Simulation summary

| formula | symmetry | theory | remark | energy of formation [eV/atom] | measured |
|---|---|---|---|---|---|
| Cu3Al | P6_3/mmc, #194 | LDA | doubtful: it includes the strain energy of another functional's geometry | -0.20 | Cu3Al (phase not stated): formation enthalpy = -16.8 kcal/mol (298 K) |
| RePt2SSe5 | P3m1, #156 | HSE06 | doubtful: it includes the strain energy of another functional's geometry | -0.30 | - |